* triclinic C₁₆H₉ClO₄ in P-1: r²SCAN+rVV10 effective mass of holes at 9° to the ac-plane normal 4.6 m_0, hole mass 11° off the bc-plane normal 20 m_0